r2SCAN+rVV10 gives Fm-3m MgO(100) on P63mc MoN(10-10) (remark: this method missed its lab check) a static permittivity of the film's bulk crystal along the normal of 9.38 and an electronic permittivity of the film's bulk crystal along the normal of 3.01.
r2SCAN+rVV10 with HSE06 band edges gives tetragonal BaHfN2 (001) covered by hexagonal NbAu2 (11-20) (remark: this method failed a lab check: a barrier's change between two metals on one substrate) an electron barrier of 0.46 eV and a hole barrier of 1.68 eV.